Computed values

polar o-HfO₂ with 3.12% of the cations replaced by Ca and 1.56% of the O sites left vacant as compensation (epitaxially strained to the (001) plane of the polar phase at 0% biaxial strain, in its own lowest-energy orientation, single Hf₃₁CaO₆₃ SQS) was studied in HSE06 on r2SCAN+rVV10 geometries (remark: not checked against measurements), where its relative energy with respect to the ferroelectric Pca2_1 film equals 0.0 meV per formula unit.